Computed values

zincblende ZnO with 12.5% La and 6.25% charge-compensating vacancies on the cation sublattice, fully relaxed, single Zn39La6O48 SQS / r²SCAN+rVV10 / effective coordination number (ECN) of Zn: 4.0 / average bond distance of Zn to its bonded neighbors: 1.972 Å / effective coordination number (ECN) of La: 4.6 / average bond distance of La to its bonded neighbors: 2.360 Å / effective coordination number (ECN) of O: 3.5 / average bond distance of O to its bonded neighbors: 1.987 Å
CuAu-I ordered InGaAs2 [P-4m2], Au migration by the interstitial mechanism, an ordered alloy, path: the lowest for long-range travel within one plane, charge +1 / GGA-PBEsol (remark: a rival form or path lies close; not checked against measurements) / lowest eigenvalue of the saddle-point elastic dipole tensor relative to the orientation-averaged ground state (positive for lattice expansion): -7.1 eV / middle eigenvalue of ΔP = P_saddle − ⟨P_ground state⟩, with ⟨ ⟩ the average over orientations (positive for lattice expansion): -2.3 eV / largest principal value of the saddle-point elastic dipole tensor relative to the orientationally averaged ground-state dipole tensor (positive for lattice expansion): 2.1 eV
intermediate in the aqueous oxidation of the Al-Sb bond of AlCl2(H2O)-SbH2 (a cluster model of AlSb) by H2O2, 3 further explicit waters, etchant at 1 mol/L, multistep oxidation; at this point: with the bond whole and a new group other than water on the metal / ωB97M-V/SMD//B3LYP-D4 / Wiberg bond order (WBO) of the aluminum–antimony bond to the leaving group: 0.84 / charge of the central Al in Knizia's intrinsic atomic orbital scheme: 0.92 e / charge of the departing Sb atom in the intrinsic atomic orbital basis: -0.05 e
the aqueous cleavage of the Si-O bond of Si(OSiH3)3-OH (a cluster model of SiO2) by water (helped by HF), 3 further explicit waters, etchant at 1 mol/L, associative path / PBE0-D3(BJ)/SMD//B3LYP-D4 (remark: this method missed its lab check) / free energy of the pre-reaction complex with respect to the isolated reactants at 25 °C: 19.4 kJ mol⁻¹ / free energy of activation from the separated reactants to the first transition state at 25 °C (Si–O bond formation with 3 hydrogen transfers): 82.7 kJ mol⁻¹ / ΔG_IM relative to the sum of the isolated reactants (adduct intermediate, T = 25 °C): 65.9 kJ mol⁻¹ / G(TS2) − G(separated reactants) for the Si–O bond-breaking step at 25 °C: 70.4 kJ mol⁻¹ / free energy of the product complex with respect to the isolated reactants at 25 °C: 24.6 kJ mol⁻¹
zinc and tin co-doped GaN, hexagonal BN-like polymorph with planarity enforced, 16.7% and 16.7% of cation sites respectively, fully relaxed, single Ga32Zn8Sn8N48 SQS / DFT-LDA (remark: not checked against measurements) / energy referenced to the wurtzite polymorph: 387.3 meV per formula unit
non-crystalline In–Ga–Zn oxide with [In]:[Ga]:[Zn] = 2:1:2, Zn atom (bonded to 4 O; 3.66 Å from the defect) at an O vacancy holding one H (charge -1; as H on metal; the missing O was bonded to 3 In and 1 Zn; nearest metals In at 1.8 Å, In at 2.2 Å, Zn at 2.2 Å, In at 2.3 Å and Zn at 3.7 Å) / LAK on r²SCAN geometries (remark: such values missed their lab check; a learned potential made the glass; it may ionize in a larger cell; metals trap two of the electrons, and in HSE06 such forms are almost never as stable as charge +1) / ⁶⁷Zn quadrupole coupling C_Q (eQV_zz/h): -18.5 MHz
protolytic elimination of HF from Hf(OH)F3 + H2O to form Hf(OH)2F2 in the gas phase / CCSD(T)//ωB97X-D3(BJ) (remark: the same calculation in ωB97M-V missed its lab check on transition metals' reaction enthalpies) / ΔH_rxn at 298 K: 42.1 kJ mol⁻¹
bare Ir(111), C atom (in C2H5N; bonded to 3 H and N) of the adsorbed product of the step NMe2* → MeN=CH2* + H* (earlier: NMe2 is adsorbed alone), coverage 0.98 per nm² / r²SCAN ΔSCF on r²SCAN+rVV10 geometries (remark: its lab check passed, but had no case like this; the product may have lower forms) / C 1s binding energy (referenced to the Fermi level, calibrated to one measured line): 284.91 eV
cubic yttrium sesquioxide [Ia-3], Si_Y–Ge_Y, +1 charge state, spin-1/2, at Y sites with 6 and 6 O neighbors at average distances of 2.28 and 2.28 Å respectively, near-C1 symmetry / r²SCAN on HSE06 geometries (remark: this charge is never the stable one) / sum of Ge atomic spin populations: 0.48 electrons / sum of O atomic spin populations: 0.48 electrons / sum of Si atomic spin populations: 0.00 electrons / sum of Y atomic spin populations: 0.04 electrons
O vacancy near the HfO2/SiO2/Si0.75Ge0.25(001) interface (Si0.75Ge0.25 strained to Si), 1.2 Å into the amorphous SiO2 from interface 1, the upper (001) face of Si0.75Ge0.25 against SiO2, total charge 0, reaction: Si-Si + HF → Si-F + H-Si / HSE06 + transition-state theory with a kT/h prefactor (remark: one path at one site in one model; may include a change elsewhere in the stack; not checked against measurements) / base-10 logarithm of the zero-point-corrected forward rate in s⁻¹ at 125 °C: 2.1 / base-10 logarithm of the zero-point-corrected forward rate in s⁻¹ at 400 °C: 6.8 / base-10 logarithm of the reverse rate constant (s⁻¹) including zero-point energy at 125 °C: -29.0 / base-10 logarithm of the reverse rate constant (s⁻¹) including zero-point energy at 400 °C: -11.7
wurtzite AlN [P63mc], interstitial Co, charge +1, 2 unpaired electrons, no free-carrier scattering, 1e20 defects/cm³, averaged over directions / PBEsol (partly with r²SCAN force constants) + T-matrix and Boltzmann transport (remark: the same calculation in r2SCAN missed its lab check on dopants that give free carriers; the defect's scattering is probably a little low; leaves out scattering by the defect's spin or reorientation) / reduction in lattice thermal conductivity at 300 K: 56 % / added lattice thermal resistivity Δ(1/κ_L) at 300 K: 4.0 m K/kW
InAlP2 [P-4m2], Bi on P's site, in the growth that favours it most, with chemical potentials relative to the elements of 0 eV for Bi and -0.58 eV for P / r²SCAN with HSE06 band edges (remark: not converged with the cell's size; not checked against measurements) / energy of formation for net charge +1 with the electron chemical potential at the VBM: 0.87 eV
α-cristobalite SiO2(101) slab terminated by 4.9 single Si–OH groups per nm² of surface, etch step (*O)TiF3 + HF(g) + H2O(g) → *OH + H2O(g) + TiF4(g) (HF breaking the last Ti-O back bond, with H2O as the proton's relay; once the site has reacted with 2 HF; Ti in place of the reacting Si atom; the site also has a dative bond to *OH), periodic slab with a lateral area of 1.63 nm² / rev-vdW-DF2//r²SCAN+rVV10 (remark: not checked against measurements) / co-adsorption energy of the two reactant molecules (negative if bound): -1.40 eV
slab of Ge(111) whose top-layer atoms are each capped with one H, etch step (*Ge)2GeF2 + HF(g) + H2O(g) → (*Ge)GeF3 + *GeH + H2O(g) (HF breaking the Ge-Ge back bond, with H2O as the proton's relay; once the site has reacted with 1 HF), periodic slab with a lateral area of 1.25 nm² / rev-vdW-DF2//r²SCAN+rVV10 (remark: not checked against measurements) / co-adsorption energy of the two reactant molecules (negative if bound): -0.93 eV / overall reaction energy (isolated reactants to isolated products): 0.01 eV / energy of the adsorbed products relative to the separated reactants: -0.20 eV / E_des of the gaseous product: 0.22 eV
ferroelectric o-phase (Pca21) HfO2 (111) layer between two grounded Ru (0001) contacts, 6 cation planes thick, hcp Ru strained to fit the film, abrupt single-domain model, polarization counted from cubic fluorite, with 1/2 O added for each outermost cation at its top interface, polarized toward the top interface / PBEsol with a finer k-mesh on r²SCAN+rVV10 geometries (remark: not checked against measurements; includes any change in the interface's reconstruction) / formation energy of the O-rich interface from the stoichiometric one, referenced to O2 at 0 K without correction: -3.09 eV per O added
h-boron nitride [P63/mmc], Si_B–B_N, at the measured lattice, charge 0, spin 1/2, about Cs symmetry, nucleus: N with 3 B at 1.43 to 1.46 Å, 2.73 Å from the atom with the most spin, mean of 2 alike / r²SCAN on HSE06 geometries (remark: in a test radical the isotropic part was over 25% off the all-electron value) / ¹⁴N isotropic hyperfine coupling constant: 0.57 MHz / nitrogen-14 anisotropic hyperfine parameter (A∥ − a)/2: 0.92 MHz
amorphous In-Ga-Zn oxide (In:Ga:Zn = 3:1:2), O atom (bonded to 3 In and 1 Zn; 3.51 Å from the defect) at an O vacancy (charge 0; the missing O was bonded to 2 In, 1 Ga and 1 Zn; nearest metals In at 1.7 Å, Ga at 1.8 Å, In at 2.7 Å, Zn at 2.7 Å and Ga at 3.6 Å) / HSE06 on r²SCAN geometries (remark: such values missed their lab check; a learned potential made the glass) / NQCC C_Q for ¹⁷O: -2.45 MHz
aqueous species Ca(C3H3O4)(H2O)6⁺, dodecahedral, singlet, ligand bound by 2 carboxyl O, protonated at carboxyl O; ligand, in any protonation state: malonate / B3LYP-D4/C-PCM with no outer waters / largest harmonic vibrational wave number ν̃: 3851 1/cm
gas-phase reaction Mg(OMe)2 + NH3 → Mg(NH2)(OMe) + MeOH / transition-state theory on CCSD(T)//PBE0-D3(BJ) (remark: not checked against measurements; the saddle lies below the separated products; the reactants first form a complex; the barrier from the reactants' complex may be much higher) / log10 of the pseudo-first-order rate constant in s⁻¹ at 100 Pa of co-reactant and 200 °C: 1.8 / log10 of the pseudo-first-order rate constant in s⁻¹ at 100 Pa of co-reactant and 300 °C: 3.0 / log10 of the pseudo-first-order rate constant in s⁻¹ at 100 Pa of co-reactant and 400 °C: 3.8
amorphous ternary oxide containing gallium and zinc in a mole ratio of 1 to 5, Zn atom (bonded to 5 O; 3.25 Å from the defect) at interstitial H (charge -1; as H on metal; nearest metals Zn at 1.7 Å, Zn at 1.8 Å, Zn at 2.9 Å, Zn at 3.0 Å and Ga at 3.1 Å) / LAK on r²SCAN geometries (remark: such values missed their lab check; a learned potential made the glass; usually not the lowest form at this charge) / ⁶⁷Zn quadrupole coupling C_Q (eQV_zz/h): 20.7 MHz
ScAl [Pm-3m], sulfur trapped by the scandium vacancy, S with 7 Sc and 3 Al neighbors, one Al leaving its site to form the antisite Al_Sc / RPBE on rescaled r²SCAN geometries (remark: not checked against measurements) / binding energy E_b between the vacancy and the S interstitial (zero-point vibrations omitted, positive if binding is favourable): 0.51 eV / zero-point-corrected vacancy binding energy E_bind of interstitial S (ZPE from r2SCAN, positive when binding is favorable): 0.54 eV
HCHO* dissociation to HCO* + H* on Cl/Rh(111) with 6.0 Cl atoms/nm², simulation cell of 1.01 nm² in the surface plane / harmonic transition-state theory on RPBE//rev-vdW-DF2 / log10 of the rate constant of the forward reaction in s⁻¹ at 200 °C: 9.2 / log10 of the rate constant of the forward reaction in s⁻¹ at 300 °C: 9.7 / log10 of the rate constant of the forward reaction in s⁻¹ at 400 °C: 10.0 / log10 of the reverse rate constant in s⁻¹ at 300 °C, per site at unit coverages: 7.7
4H-carborundum, Tc_Si, 4H polytype, charge 0, spin 1/2, on the quasi-cubic site of Si, about C1 symmetry, nucleus: C with 3 Si at 1.87 to 1.89 Å and 1 Tc at 1.97 Å, 1.97 Å from the atom with the most spin, mean of 2 alike / DD-PBE0 on HSE06 geometries / ¹³C isotropic hyperfine parameter a_iso: -12.5 MHz / anisotropic ¹³C HFC A_aniso (A∥ = A_iso + 2A_aniso): 2.12 MHz / N↑ − N↓ in the atom's Voronoi cell: 0.017 electrons
hydroxyl-covered monoclinic HfO2(-111) with OH densities of 2.3 nm⁻² (terminal) and 2.3 nm⁻² (bridging), reacted GeCl4 (split into Cl3Ge (on Hf and O) and Cl (on Hf)), 0.76 nm⁻² coverage / r²SCAN on r²SCAN+rVV10 geometries (remark: other products may be lower) / vacuum-level shift upon adsorption (vs. the adsorbate-free surface): 0.73 eV